Ca-doped polar orthorhombic Hf0.5Zr0.5O2 (Pca2₁) with Ca on 3.12% of cation sites and charge-compensating vacancies on 1.56% of O sites, (111) epitaxial film, biaxial strain of -1%, alloy modelled by one Zr16Hf15CaO63 SQS, spatially uniform switching by oxygen transit through the metal planes, via Pbcm by r²SCAN+rVV10 => cell volume per cation at the saddle point 32.72 Å³, calculated band-gap energy (at the transition state) 3.69 eV